First-principles data

According to ωB97M-V/SMD//B3LYP-D4, the intermediate in the aqueous cleavage of the Si-H bond of Si(AsH2)(SiH3)(OH)-H (a cluster model of silicon with arsenic) by water (3 further explicit waters, in pure water, associative path; at this point: adduct) has a Wiberg bond order between the central Si and the leaving H of 0.74, an intrinsic atomic orbital (IAO) charge on the Si center of 0.92 e and an IAO charge on the leaving H of -0.30 e.

According to ωB97M-V/SMD//B3LYP-D4, the first intermediate in the aqueous cleavage of the Si-H bond of Si(OSiH3)3-H (a cluster model of silicon's native oxide) by OH⁻ (3 further explicit waters, etchant at 1 mol/L, associative path; at this point: adduct) has a Wiberg bond order between the central Si and the leaving H of 0.79, an intrinsic atomic orbital (IAO) charge on the Si center of 1.61 e and an IAO charge on the leaving H of -0.25 e.

According to ωB97M-V/SMD//B3LYP-D4, the intermediate in the aqueous oxidation of the Si-H bond of SiH3-H by HO2⁻ (3 further explicit waters, etchant at 1 mol/L, multistep oxidation; at this point: adduct) has a Wiberg bond order between the central Si and the leaving H of 0.91, an intrinsic atomic orbital (IAO) charge on the Si center of 0.64 e, an IAO charge on the leaving H of -0.20 e and a WBI(Si–O, new bond) of 0.30.